Simulation summary

Task: estimate the DFT (r2SCAN) result for Ca2Pt2ZnIn3 (Cm, no. 8).
Answer: perceptual lightness L* 76, color coordinate a* 5, CIELAB b* (+ yellow, − blue) 1 and chroma C* 5

Task: estimate the DFT (r2SCAN) result for CaMgPd4Sn2 (R-3m, no. 166).
Answer: perceptual lightness L* 75, color coordinate a* 4, CIELAB b* (+ yellow, − blue) 11 and chroma C* 12